Simulation summary

At the DFT (r2SCAN) level, Bi2VSbO8 (I-4) shows a static relative permittivity of 49.2.
At the TASK level, RbNaH2 (Amm2) shows a theoretical band gap of 4.78 eV.
At the DFT (r2SCAN) level, Ag7Cu (Fm-3m) shows a formation energy per atom of 0.05 eV per atom.
At the DFT (PBEsol) level, MgZnSn2As4 (I-4) (+2% biaxial strain in the (100) plane, other dimensions held) shows an E(ε) − E(0) of 7.657 meV/atom and an average in-plane normal stress (+ tensile, − compressive) of 2.221 GPa.
At the hybrid DFT (HSE06) level, Au2AgZn (C2/m) (remark: without LO-TO splitting) shows a top zone-centre optical mode of 160 cm⁻¹.
Measurements on unstrained ZnO (wurtzite, P63mc) find a band gap of 3.2 eV. At the GW (G0W0@r2SCAN) level, zinc oxide (P63mc) (-1% biaxial strain in the (11-20) plane) shows a theoretical direct band gap of 2.226 eV.
According to DFT (r2SCAN), HfSn3O8 (Pmmm) has a lowest Γ-point phonon frequency excluding acoustic modes (imaginary reported as negative) of 72.55 cm⁻¹, an average κ_L at 300 K of 31.83 W m-1 K-1 and an average lattice thermal conductivity of the isotopically pure crystal at 300 K of 32.83 W m-1 K-1.
At the HISS level, WAl5 (R32) (+2.4% uniaxial strain along [1-100]) shows a lowest Γ-point phonon frequency excluding acoustic modes (imaginary reported as negative) of 157.1 cm⁻¹.
At the mBEEF level, Ba3SiSe5 (I4/mcm) shows a V/N of 31.3 A^3/atom.
According to DD-RSH-CAM, magnesium indium selenide (Fd-3m) has a theoretical direct band gap of 2.062 eV.
At the DFT (PBEsol) level, CaMnCr4Se8 (F-43m) (-1% uniaxial strain along [111]) shows a lowest Γ-point phonon frequency excluding acoustic modes (imaginary reported as negative) of 72.93 cm⁻¹.
According to DFT (r2SCAN), MgHg2Cd2S5 (Imm2) has a formation energy per atom of -0.75 eV per atom.